{"formula": "NbTaSiTe4", "sg": "P21/c", "case": "temperature: 300", "xc": "r2SCAN+rVV10", "maximum over directions of the lattice thermal conductivity (LTC) at 300 K using r²SCAN with a dispersion correction [W/m·K]": 17.5, "isotopically pure average lattice thermal conductivity at 300 K (r2SCAN, BTE) [W/m·K]": 12.24, "four-phonon scattering fraction for heat-carrying modes at 300 K from the Boltzmann transport equation with r2SCAN [%]": 3.0, "mean free path above which phonons carry half of the heat at 300 K (Boltzmann transport, r²SCAN) [nm]": 97.5, "a-axis lattice thermal conductivity at 300 K (r2SCAN, phonon BTE) [W/m·K]": 2.49, "r2SCAN lattice thermal conductivity κL in the b direction at 300 K from the phonon Boltzmann equation [W/m·K]": 17.07}
{"formula": "SnBiSiPS6", "sg": "R3", "xc": "r2SCAN meta-GGA", "magnetic moment per atom [Bohr magnetons per atom]": 0.00}